F-43m InAs host with gallium incorporated at 3.12% of the indium lattice positions (5.6×10²⁰ cm⁻³), periodic array of neutral dopants, at the undoped r2SCAN+rVV10 lattice, no spin-orbit coupling
functional: TASK on r2SCAN geometries
remark: not checked against measurements
impurity scattering potential for electrons (rms matrix element times cell volume) at q = 0.90 Å⁻¹ and 1.27 eV from the conduction band edge: 73 eV Å³